Crystal  Space group  Case  Theory  Remark  Result
Cu2C3S3  P-1  Mg substituting for S (site 1 of 3), 1 in 12  DFT-r2SCAN  -  density of states within about 0.4 eV of the Fermi energy 0.148 states/eV per atom
Ga$_{2}$B$_{4}$AsSb$_{5}$  Pmm2  -  BEEF-vdW  -  density of states within about 0.4 eV of the Fermi energy 0.055 states/eV per atom
Ba$_{2}$TlPCl$_{2}$  P$\bar{6}$m2  -  PBE0@PBE  -  calculated energy gap 2.0 eV
LiCdHgGaTe$_{4}$  I$\bar{4}$  -  DFT-HSE06  -  CBM effective mass 0.13 m0
Ir2Si  Pnma  -  DFT-r2SCAN  -  average volume per atom 13 Å³ per atom
Sn3Cu2Ag  R-3c  -  HSEsol  -  average volume per atom 20 Å³ per atom
Mn$_{4}$Al$_{3}$Zn intermetallic  Im$\bar{3}$m  -  DFT (LDA)  doubtful: it includes the strain energy of another functional's geometry  energy relative to the composition-weighted average of MnAl and MnZn in their Pm$\bar{3}$m forms 4.595 meV atom⁻¹
yttrium niobium nitride YNbN$_{2}$  Pnma  (010) facet, film thickness 8.1 Å  DFT-PBEsol  -  workfunction 3.4 eV
Li2CdSiSe4  I-42m  -  DFT-HSE06  -  elastic stiffness c44 19.19 GPa; ν$_{VRH}$ 0.304; polycrystalline longitudinal sound velocity 3.860 km s⁻¹; transverse wave speed c$_{T}$ in a polycrystalline solid 2.049 km s⁻¹; θ$_{D}$^el 236.6 K
Pb$_{3}$SnSe$_{3}$Te  Amm2  point defect Pb$_{\mathrm{Sn}}$[0], 32-atom cell, μ$_{i}$ = μ$_{i}$(pure element)  PET-MAD-S 1.6 (machine-learned potential)  -  E$_{form}$ -0.5 eV
Cu2Si  P-62m  (10-10) surface, 9.9 Å film  DFT (LDA)  doubtful: it includes the strain energy of another functional's geometry  surface energy 1.4 J m⁻²
Co4Cu5  I4/mmm  -  mBEEF  -  net magnetization 0.8 μB per atom
barium nickel fluoride Ba$_{2}$NiF$_{6}$  -  thin (0001)-oriented layer, approximately 9 Å thick, indexed in the unit cell of the ordered structure  rVV10  -  valence band maximum below the vacuum level 4.4 eV
In$_{4}$Al$_{4}$PAs$_{7}$  R3m  point defect V$_{\mathrm{Al}}$[0] (site 3 of 4), 48-atom simulation cell  DFT-PBEsol  doubtful  total spin magnetic moment of the cell 0.143 μ_B; maximum local spin moment 0.009 μ_B
TiPd4Al3  R-3m  neutral Al-on-Ti antisite, 32-atom cell  DFT-PBEsol  -  density of states within about 0.4 eV of the Fermi energy 0.511 states/eV per atom
PtAu5Ag4  P4/mmm  -  EAM (force field)  without LO-TO splitting  highest Γ-point phonon frequency 155 cm^-1
titanium ruthenium nickel antimonide Ti$_{2}$RuNiSb$_{2}$  I$\bar{4}$2d  -  DFT-PBEsol  -  calculated direct band gap 0.638 eV
zirconium tantalum tin selenide ZrTaSnSe$_{6}$  Cm  -  DFT-r2SCAN  doubtful: it includes the strain energy of another functional's geometry  heat of formation -0.9 eV/atom
Zr$_{4}$SiC$_{2}$  Cmcm  -  HISS  -  density of states within about 0.4 eV of the Fermi energy 0.339 states/eV per atom
MoPt intermetallic  P4/mmm  (101) facet, film thickness 9.0 Å  r2SCAN+SOC  -  workfunction 5.1 eV
LaPt$_{2}$B$_{2}$C  I4/mmm  (100) facet, film thickness 7.7 Å  r2SCAN+SOC  doubtful: it includes the strain energy of another functional's geometry  surface energy 1.8 J m⁻²
Co$_{4}$NiAl$_{3}$ intermetallic  R3m  (11$\bar{2}$0) facet, film thickness 5.2 Å  DFT-r2SCAN  -  net magnetization 0.9 μB per atom
FePt$_{2}$Zn intermetallic  P4/mmm  point defect Au$_{\mathrm{Fe}}$, substitution level 1/8  DFT-PBEsol  -  density of states within about 0.4 eV of the Fermi energy 0.532 states/eV per atom; near-E$_{F}$ spin polarization -43.96 %; total spin magnetic moment of the cell 24.76 μ_B; maximum local spin moment 3.091 μ_B
lanthanum yttrium oxide LaYO$_{3}$  P$\bar{6}$m2  point defect Cl$_{\mathrm{O}}$, substitution level 1/18  DFT-PBEsol  -  ΔE$_{sub}$ 2.9 eV